Crystal	Space group	Case	Functional	Remark	Magnetization M [μB per atom]
YScMn2CSi2	Cm	(010) surface, 7.4 Å film	DFT-r2SCAN	-	0.73
RhPtNi2(100) slab	I-4m2, no. 119	7.3 Å slab	DFT-r2SCAN	-	0.80
CoCu3	P-6m2	(11-20) surface, 3.7 Å film	DFT-HSE06	doubtful: the cells may be in different spin or electronic states, so their differences needn't come from the stated change	0.50
EuCoO3 perovskite	-	-	HLE17	-	1.60
NiAlS2	I-42d	(110) surface, 3.7 Å film	DFT-r2SCAN	-	0.25
MnRuIrGe	F-43m	(110) surface, 4.2 Å film	PBEsol+SOC	-	0.84
Co3Si	Cmcm	(010) surface, 3.7 Å film	DFT-PBEsol	doubtful	1.02
HoNi2Ge2(100) slab	I4/mmm, no. 139	4.0 Å slab	DFT-PBEsol	not the ground state	0.70